DFT results

At the GGA-PBEsol level, the band of the O-H stretch of OH bonded to Si (one mode per cell) at the reacting site before the step O-SiMe3* + ZrCp(NMe2)3 → O-Zr(C5H5)(NMe2)2* + SiMe3(NMe2) (earlier: SiMe3(NMe2) binds at O-H and loses NMe2 as HNMe2) on OH-terminated α-cristobalite SiO2(101) with 4.9 single Si-OH groups per nm² (1.6 nm² supercell) shows a mean length of the stretching bonds of 0.975 Å.
According to rev-vdW-DF2, the band of the Si-N stretch of NH2 bonded to Hf and Si (the lower in wavenumber of 2 such; one mode per cell) at the reacting site after the step N-H* + N-Hf(NH2)3* → (N)2Hf(NH2)2* + NH3 (earlier: HfCl4 binds at N-H and loses Cl as HCl, then NH3 replaces the grafted group's Cl with NH2, releasing HCl (three times)) on β-phase Si3N4 (0001) surface with areal densities of 6.0 NH2/nm² and 6.0 NH/nm² (1.5 nm² supercell) (remark: the product may have lower forms) has a mean length of the stretching bonds of 1.794 Å.